- m-HfO₂, fluorine-titanium pair (F_O–Ti_Hf), charge 0, spin 1/2, on the O site with 3 Hf at a mean 2.08 Å, about C1 symmetry, nucleus: O with 1 Ti at 2.10 Å and 3 Hf at 2.13 to 2.23 Å, 2.1 Å from the atom with the most spin: r2SCAN on HSE06 geometries ¹⁷O quadrupole coupling constant -1.05 MHz, spin density integrated over the atom's Voronoi cell 0.016 electrons